formula & space group & case & functional & remark & result \\
\hline
BaAg$_{2}$ZnSn & Imm2 & - & WC & - & density of states within about 0.2 eV of the Fermi energy 0.373 states/eV per atom \\
K$_{2}$NaYCl$_{6}$ & R-3 & +3% equibiaxial strain in (0001) & HSE & - & cell volume per atom 30.7 Å³ per atom \\
Ir$_{6}$Al$_{5}$Si & Cmmm & - & SevenNet-l3i5 (machine-learned potential) & - & lowest ω$_{opt}$(Γ) (< 0 if imaginary) 34.41 cm-1 \\
LaFe$_{2}$Sn & P6$_{3}$/mmc & - & r²SCAN & doubtful & isotropic shear modulus μ (Hill approximation) 31.39 GPa; Hill-averaged Young's modulus 82.24 GPa; C$_{11}$ 156.8 GPa; C$_{12}$ 88.51 GPa; C$_{13}$ 29.94 GPa; C$_{33}$ 90.22 GPa \\